Simulation summary

half-Heusler FeTiTe was studied in r²SCAN, where its Poisson's ratio (Voigt–Reuss–Hill average) equals 0.276, its polycrystalline longitudinal sound velocity equals 5.903 km/s, its polycrystalline transverse sound velocity equals 3.283 km/s and its Debye temperature from elastic wave velocities equals 426.3 K. NiZr$_{2}$P in #38 was studied in GGA-PBEsol, where its Poisson's ratio (Voigt–Reuss–Hill average) equals 0.278, its polycrystalline longitudinal sound velocity equals 6.343 km/s, its polycrystalline transverse sound velocity equals 3.518 km/s and its Debye temperature from elastic wave velocities equals 460.6 K.